Simulation summary

Within DFT-LDA, VHI in P6<sub>3</sub>/mmc, hexagonal is found to have an average volume per atom of 21.5 Å³ per atom.
Within r2SCAN meta-GGA, W4Ta3 in I4mm (remark: doubtful: it includes the strain energy of another functional's geometry) is found to have a heat of formation of 0.30 eV/atom.
Ni was studied in DFT-LDA, where its elastic-constant Debye temperature T<sub>D</sub> equals 531.3 K. In experiments on Ni (Fm-3m), the Debye temperature is 375 K (coarse-grained).
Within r2SCAN meta-GGA, K2ClI in P4/mmm (on the lattice of Tl2ClI) (remark: without LO-TO splitting) is found to have a highest-frequency Γ mode without LO–TO splitting of 148 1/cm.
Ta<sub>3</sub>VC<sub>4</sub> in Pm-3m, cubic was studied in DFT (PBEsol), where its density equals 12.62 g/cm3, its ⟨d<sub>NN</sub>⟩ equals 2.193 Å, its cell length a equals 4.387 Å and its Ta-site bond length averaged over the 6 nearest neighbours equals 2.193 Å.
Within PET-OMat-S (machine-learned potential), RuPdGe in P4/nmm (-1.5% biaxial strain in the (001) plane) is found to have an elastic strain energy of 2.715 meV per atom and an average of the two in-plane principal stresses (tension taken as positive) of -1.871 GPa.
Within PBEsol+D3, HgClI in P-4m2 (+1.5% shear strain between [100] and [001]) is found to have an electron effective mass of 0.21 m₀.
WS<sub>3</sub> in P4/nmm, tetragonal was studied in optB88-vdW, where its heat of formation equals -0.27 eV/atom.
Within PET-OMat-S (machine-learned potential), L12 Ag3Au in Pm-3m is found to have a longitudinal acoustic velocity (polycrystalline average) of 3.246 km s⁻¹, a S-wave velocity of the polycrystalline material of 1.390 km s⁻¹ and an elastic-constant Debye temperature T<sub>D</sub> of 179.1 K.
Within DFT-LDA, Pb4S2SeTe in Pm (remark: doubtful) is found to have a harmonic mean of the directional hole effective masses of 0.229 m₀.
Within DFT (PBE), TiRuNiAl in P4mm, tetragonal is found to have a calculated band gap of 0.00 eV.
Within HSE06@PBE, Tl<sub>5</sub>Cl<sub>9</sub> in R-3c, rhombohedral (at 6 GPa) is found to have a calculated band gap of 2.46 eV.
WN in P-6m2, hexagonal (on the lattice of TaN) was studied in LAK, where its mean density of states in a window of roughly ±0.2 eV centred on E<sub>F</sub> equals 0.541 states/eV per atom and its average v<sub>F</sub> equals 6.663 10⁵ m/s.
GaAl<sub>3</sub>P<sub>3</sub>As in Cm, monoclinic was studied in DFT (PBEsol), where its min. Al–1NN distance equals 2.359 Å and its longest Al bond length in the first coordination shell equals 2.449 Å.
Within MACE-MPA-0 (machine-learned potential), ZrTeO<sub>5</sub> in Amm2, orthorhombic is found to have an average volume per atom of 15.1 Å³ per atom.
ZrSiO<sub>4</sub> in P2<sub>1</sub>/c, monoclinic was studied in MACE-MPA-0 (machine-learned potential), where its heat of formation equals -3.01 eV/atom. In the lab, ZrSiO4 (zircon, I41/amd) shows a formation enthalpy of -2034.2 kJ/mol (298 K).
CdZnTe<sub>2</sub> in R3m, rhombohedral was studied in DFT (PBE), where its calculated direct gap E<sub>g</sub>,dir equals 0.583 eV.
GaB3N2As2 in Amm2 was studied in DFT (PBEsol), where its density equals 5.170 g/cm3, its ⟨d<sub>NN</sub>⟩ equals 1.807 Å, its cell length a equals 3.165 Å, its b lattice parameter equals 6.239 Å, its c lattice constant equals 9.110 Å and its As-site bond length averaged over the 4 nearest neighbours equals 2.084 Å.
Within SevenNet-l3i5 (machine-learned potential), Ge5Si2C3 in Cm (at 12 GPa) (remark: doubtful: it relaxed to a cell whose proportions differ from the given one's by over 8%) is found to have an average volume per atom of 13.5 Å³ per atom.
Within PET-OMat-S+D3(BJ) (machine-learned potential), InGaSeTe in R3m (+2.4% biaxial strain in the (0001) plane) (remark: without LO-TO splitting) is found to have a highest-frequency Γ mode without LO–TO splitting of 240 1/cm.
Pb<sub>7</sub>SnS<sub>4</sub>Se<sub>4</sub> in Cmmm, orthorhombic (-0.5% biaxial strain in the (100) plane) was studied in DFT (PBE), where its elastic strain energy equals 0.433 meV per atom and its average of the two in-plane principal stresses (tension taken as positive) equals -0.495 GPa.
Within r2SCAN meta-GGA, GeSb2Se4 in I-4m2 (remark: doubtful: it includes the strain energy of another functional's geometry) is found to have a heat of formation of -0.14 eV/atom.
Within r2SCAN meta-GGA, LaIrGe<sub>3</sub> in I4mm, tetragonal (at 6 GPa) (remark: without LO-TO splitting) is found to have a highest-frequency Γ mode without LO–TO splitting of 271 1/cm.
ZrGeO<sub>4</sub> in I4<sub>1</sub>/a, tetragonal was studied in DFT (PBEsol), where its static k value equals 18.7.
Within DFT-LDA, RhCo in R-3m, rhombohedral (remark: not the ground state) is found to have an average volume per atom of 11.8 Å³ per atom.
ZnSiCS in P3m1, trigonal (on the lattice of CdSiCS) was studied in DFT (PBEsol), where its lowest optical-branch frequency at the BZ center (negative for an imaginary mode) equals 130.4 1/cm.
GeSi<sub>2</sub>O<sub>6</sub> in C222, orthorhombic (+0.5% uniaxial strain along [100]) was studied in DFT (PBEsol) (remark: doubtful), where its harmonic mean of the directional hole effective masses equals 2.784 m₀.
BaPbSn2O6 in P4/mmm was studied in SevenNet-l3i5 (machine-learned potential) (remark: without LO-TO splitting), where its highest-frequency Γ mode without LO–TO splitting equals 667 1/cm.
B<sub>2</sub>NSb in P-6m2, hexagonal was studied in rev-vdW-DF2, where its lowest optical-branch frequency at the BZ center (negative for an imaginary mode) equals -324.4 1/cm.
Sn<sub>4</sub>SSe<sub>2</sub>Te in Pmm2, orthorhombic was studied in DFT (PBEsol), where its longest Sn bond length in the first coordination shell equals 3.200 Å.
Within r2SCAN meta-GGA, WSiC<sub>2</sub> in Cm, monoclinic (-1.6% biaxial strain in the (001) plane) is found to have an average volume per atom of 11.4 Å³ per atom.
Within MACE-MPA-0 (machine-learned potential), Mo<sub>6</sub>NiSe<sub>8</sub> in R-3, rhombohedral is found to have a C11 of 46.69 GPa, a C12 of 16.61 GPa, a C13 of 34.27 GPa, a C33 of 144.2 GPa and a C44 of 25.56 GPa.